DFT results

| formula | case | theory | d(N–Ga) at the TS (bond formed) [Å] | d(H–N) at the TS (bond formed) [Å] | TS bond length of the N–H bond that is cleaved [Å] | lower bound on the imaginary frequency of the transition state [cm-1] |
|---|---|---|---|---|---|---|
| clean GaN(10-10), with one Si atom in the nearest like top site that isn't bonded to the site | reaction NH3(g) → NH2* + H* (dissociative adsorption; NH2 goes to the Ga atom and H to the N atom) at two bonded surface atoms (bare Ga and bare N), 1.32 nm² cell | r2SCAN+rVV10 | 1.97 | 1.38 | 1.28 | 1406 |